Simulation summary

formula; symmetry; method; result
cubic Co2Al3Si; Fd-3m; r2SCAN meta-GGA; "size of the Al NMR quadrupolar coupling CQ 9.22 MHz; highest nuclear quadrupole resonance frequency of aluminum 2.71 MHz; principal EFG component Vzz at the Si site -5.51 ×10²¹ V/m²; quadrupole asymmetry parameter for silicon 0.00"
tetragonal Cu2NiInS4; I-42m; r2SCAN meta-GGA; "size of the Ni NMR quadrupolar coupling CQ 5.88 MHz; highest nuclear quadrupole resonance frequency of nickel 2.94 MHz; principal EFG component Vzz at the In site 2.81 ×10²¹ V/m²; quadrupole asymmetry parameter for indium 0.00; size of the In NMR quadrupolar coupling CQ 52.5 MHz; highest nuclear quadrupole resonance frequency of indium 8.74 MHz"
CsCrP2O2Se4S; C2; r²SCAN+rVV10; "size of the O NMR quadrupolar coupling CQ 5.21 MHz; highest nuclear quadrupole resonance frequency of oxygen 1.56 MHz; principal EFG component Vzz at the S site 24.2 ×10²¹ V/m²; quadrupole asymmetry parameter for sulfur 0.39; size of the S NMR quadrupolar coupling CQ 40.6 MHz; highest nuclear quadrupole resonance frequency of sulfur 20.8 MHz"
monoclinic La6N2Se3S; C2/m; r2SCAN meta-GGA; "size of the S NMR quadrupolar coupling CQ 0.583 MHz; highest nuclear quadrupole resonance frequency of sulfur 0.305 MHz"
trigonal Ca2VO3; P-3m1; r²SCAN+U; "size of the V NMR quadrupolar coupling CQ 1.29 MHz; highest nuclear quadrupole resonance frequency of vanadium 0.276 MHz"
tetragonal SrMg2Ir2B; P4/mmm; r2SCAN meta-GGA; "size of the Mg NMR quadrupolar coupling CQ 7.59 MHz; highest nuclear quadrupole resonance frequency of magnesium 2.28 MHz; principal EFG component Vzz at the B site 2.20 ×10²¹ V/m²; quadrupole asymmetry parameter for boron 0.00; size of the B NMR quadrupolar coupling CQ 2.16 MHz; highest nuclear quadrupole resonance frequency of boron 1.08 MHz"
tetragonal Mn2FeZnN; P4/mmm; r2SCAN meta-GGA; "size of the N NMR quadrupolar coupling CQ 0.540 MHz; highest nuclear quadrupole resonance frequency of nitrogen 0.475 MHz"
orthorhombic Zr2Cu2Sn; Cmmm; r2SCAN meta-GGA; "size of the Cu NMR quadrupolar coupling CQ 22.1 MHz; highest nuclear quadrupole resonance frequency of copper 12.4 MHz; principal EFG component Vzz at the Sn site 16.1 ×10²¹ V/m²; quadrupole asymmetry parameter for tin 0.02"